Computed values

LAK predicts that ScVN2 (space group R-3m) has a density of states within about 0.2 eV of the Fermi level of 0.454 states/eV per atom and a mean Fermi velocity of 3.492 10⁵ m/s. HSE06 predicts that Na$_{2}$CuNbS$_{4}$ (space group I$\bar{4}$2m) has a computed smallest direct gap of 2.477 eV. PET-OMat-S (machine-learned potential) gives Ti6AgGa (space group P-6m2) a lowest optical phonon at the zone centre (negative if imaginary) of 118.4 cm⁻¹. B3LYP+SOC gives BaCaPdO4 (space group P2/m) a volume of 17.0 Å³/atom.